DFT results

crystal  space group  method  density of states within about 0.2 eV of the Fermi energy [states/eV per atom]
trigonal Ti₃NbAl₂  P-3m1  r²SCAN+SOC  0.957